PBEsol run on TiAu4 (C2/m), In substituting for Au, 1 in 24 finished: substitution energy = 0.77 eV